Within r2SCAN + SOC, ZnLiNaS$_{2}$ [P3m1, #156] is found to have a valence-band spin-splitting energy of 0.00 meV and a conduction-band spin splitting Δ$_{c}$ of 0.00 meV.

KBaBiO4 [I4mm] was studied in r2SCAN + SOC, where its valence-band spin-splitting energy equals 2 meV, its conduction-band spin splitting Δ$_{c}$ equals 0.00 meV and its conduction-band spin-splitting coefficient α equals 0.05 eV Å.

Within r2SCAN + SOC, C20H18S2 [Cmc21] is found to have a valence-band spin-splitting energy of 1 meV and a conduction-band spin splitting Δ$_{c}$ of 0.00 meV.

Within r2SCAN + SOC, TiLaSbO$_{6}$ [P-31c, #163] is found to have a valence-band spin-splitting energy of 0.00 meV, a valence-band spin-splitting strength α$_{v}$ of 0.00 eV Å, a conduction-band spin splitting Δ$_{c}$ of 0.00 meV and a conduction-band spin-splitting coefficient α of 0.00 eV Å.

C$_{14}$H$_{12}$N$_{6}$S$_{2}$ [P-1, #2] was studied in r2SCAN + SOC, where its valence-band spin-splitting energy equals 0.00 meV, its valence-band spin-splitting strength α$_{v}$ equals 0.00 eV Å, its conduction-band spin splitting Δ$_{c}$ equals 0.00 meV and its conduction-band spin-splitting coefficient α equals 0.00 eV Å.

In$_{3}$YSe$_{6}$ [P2$_{1}$/m, #11] was studied in r2SCAN + SOC, where its valence-band spin-splitting energy equals 0.00 meV, its valence-band spin-splitting strength α$_{v}$ equals 0.00 eV Å, its conduction-band spin splitting Δ$_{c}$ equals 0.00 meV and its conduction-band spin-splitting coefficient α equals 0.00 eV Å.

Within r2SCAN + SOC, monoclinic CsRb2BP2 [C2/c, No. 15] is found to have a valence-band spin-splitting energy of 0.00 meV, a valence-band spin-splitting strength α$_{v}$ of 0.00 eV Å, a conduction-band spin splitting Δ$_{c}$ of 0.00 meV and a conduction-band spin-splitting coefficient α of 0.00 eV Å.

Within r2SCAN + SOC, Li2HgHfF8 [I-4] is found to have a valence-band spin-splitting energy of 77 meV and a conduction-band spin splitting Δ$_{c}$ of 0.00 meV.